First-principles data

When Hf2SSe2Te (space group P3m1) (P3m1 order with 40% unlike pairs) is calculated with DFT (PBE), the density of states within about 0.4 eV of the Fermi level is 0.173 states/eV per atom. When Li2VSe2 (space group P-4m2) (no spin) is calculated with DFT-LDA, the density of states within about 0.4 eV of the Fermi level is 1.077 states/eV per atom and the energy relative to the ferromagnetic start is 386.2 meV per V atom. When Fe₂ScIn₃S₈ (space group R3̄m) (ε_biax = +1.5% in the (0001) plane) is calculated with RPBE, the density of states within about 0.4 eV of the Fermi level is 0.374 states/eV per atom, the spin polarisation near the Fermi level is -98.95 % and the largest spin moment on one atom is 3.213 μB. We ran r2SCAN meta-GGA on TiV₃O₈ (space group P2/m) (pressurized to 5 GPa) and found that its density of states within about 0.4 eV of the Fermi level is 0.395 states/eV per atom, its spin polarisation near the Fermi level is 99.56 % and its largest spin moment on one atom is 1.288 μB.